First-principles data

In-Zn-O in the amorphous phase (In:Zn at. ratio 1:5), O atom (bonded to 4 Zn; 2.99 Å from the defect) at interstitial H (charge -1; as H on metal; nearest metals Zn at 1.7 Å, In at 1.9 Å, Zn at 2.7 Å, Zn at 2.8 Å and Zn at 3.0 Å) by r²SCAN (remark: not checked against measurements; a learned potential made the glass; usually not the lowest form at this charge; includes a lasting rearrangement of the glass; without the cell's charged background, about 0.2 eV higher per unit of positive charge; with the core hole its sign may differ) → initial-state O 1s binding-energy shift (relative to its element's mean in the defect-free film) -0.10 eV, initial-state O 1s binding-energy shift (relative to the same atom without the defect) 0.21 eV
In-Zn-O in the amorphous phase (In:Zn at. ratio 1:3), O atom (bonded to 1 In and 3 Zn; 3.69 Å from the defect) at an O vacancy holding one H (charge +1; as H on metal; the missing O was bonded to 4 Zn; nearest metals Zn at 1.9 Å, Zn at 2.0 Å, Zn at 2.0 Å, Zn at 3.0 Å and Zn at 3.5 Å) by r²SCAN (remark: not checked against measurements; a learned potential made the glass; without the cell's charged background, about 0.2 eV higher per unit of positive charge; with the core hole its sign may differ) → initial-state O 1s binding-energy shift (relative to its element's mean in the defect-free film) 0.24 eV, initial-state O 1s binding-energy shift (relative to the same atom without the defect) 0.04 eV
In-Ga-O in the amorphous phase (In:Ga at. ratio 3:1), O atom (bonded to 3 In and 1 Ga; 2.70 Å from the defect) at interstitial H (charge -1; as a hydroxyl; nearest metals In at 2.4 Å, In at 2.6 Å, In at 2.8 Å, In at 2.8 Å and In at 3.5 Å) by r²SCAN (remark: not checked against measurements; a learned potential made the glass; it may ionize in a larger cell; metals trap two of the electrons, and in HSE06 such forms are almost never as stable as charge +1; includes a lasting rearrangement of the glass; without the cell's charged background, about 0.2 eV higher per unit of positive charge; with the core hole its sign may differ) → initial-state O 1s binding-energy shift (relative to its element's mean in the defect-free film) 0.20 eV, initial-state O 1s binding-energy shift (relative to the same atom without the defect) 0.29 eV
amorphous In-Ga-Zn oxide (In:Ga:Zn = 2:3:1), O atom (bonded to 1 In, 2 Ga and 1 Zn; to 1 In and 2 Ga without the defect; 3.64 Å from the defect) at an O vacancy (charge +2; the missing O was bonded to 2 Ga and 1 Zn; nearest metals Ga at 2.0 Å, Zn at 2.1 Å, Zn at 2.7 Å, Ga at 3.2 Å and Ga at 3.2 Å) by r²SCAN (remark: not checked against measurements; a learned potential made the glass; includes a lasting rearrangement of the glass; without the cell's charged background, about 0.2 eV higher per unit of positive charge; with the core hole its sign may differ) → initial-state O 1s binding-energy shift (relative to its element's mean in the defect-free film) 0.49 eV, initial-state O 1s binding-energy shift (relative to the same atom without the defect) 0.48 eV